[AM05] Sr4Ga6O12S [I-43m]: electron effective mass m* = 0.42 m0
[CAM-B3LYP] LiBi4Sb3O14 [C2/c]: calculated minimum direct band gap = 6.697 eV
[LDA] tetragonal intermetallic Y3Ru2In [P4/mmm, No. 123]: cell volume per atom = 20.5 Å3/atom
[HSE06] monoclinic lithium rhodium silicide (LiRhSi2) [P21/m, No. 11], using the MgRhSi2 cell parameters: calculated electronic band gap = 0.00 eV
[HSE06] monoclinic FrK2AgAu2As2 [C2/m, No. 12]: calculated minimum direct band gap = 1.509 eV, median optical transition energy = 4.071 eV
[PBEsol] tetragonal scandium nickel arsenide (ScNi4As2) [P42/mnm, No. 136]: formation energy per atom = -0.64 eV/atom
[PBEsol+SOC] tetragonal intermetallic LuNb2Al4 [I4/mmm, No. 139]: calculated electronic band gap = 0.00 eV
[rev-vdW-DF2] monoclinic NbMo3Se6Te2 [Cm, No. 8]: average DOS within approximately ±0.4 eV of the Fermi level = 0.352 states/eV per atom
[v2-sregTM] trigonal ordered GeS1.5Te0.5 [P3m1, No. 156], using the Sn2S3Te cell parameters: calculated electronic band gap = 0.00 eV
[PBEsol] RbCsSc2S4 [P-6m2]: formation energy per atom = -1.78 eV/atom
[PET-OMat-S (machine-learned potential)] tetragonal intermetallic TaPd6Al [P4/mmm, No. 123], uniaxial [001] strain of +2%: cell volume per atom = 15.3 Å3/atom
[r²SCAN] triclinic Ag4Ga4S6TeSe [P1, No. 1]: cell volume per atom = 22.9 Å3/atom
[rVV10] monoclinic C6H10S2 [P21/c, No. 14], under biaxial strain of -1.5% in the (001) plane: cell volume per atom = 10.3 Å3/atom
[LDA] monoclinic C5H10N2Te2 [C2/c, No. 15] (remark: doubtful: it includes the strain energy of another functional's geometry): formation energy per atom = -0.05 eV/atom
[PBEsol] tetragonal lithium barium chromium oxide (Li2BaCrO4) [I-42m, No. 121], spin-parallel state: net magnetic moment μ = 0.25 μB/atom
[PBEsol+SOC] trigonal SnW3Se5Te3 [P3m1, No. 156]: average DOS within approximately ±0.4 eV of the Fermi level = 0.481 states/eV per atom